DFT results

Compound  Symmetry  Theory  Computed E_gap [eV]
CdPb3S2Se2  R3m  HSE12s  0.98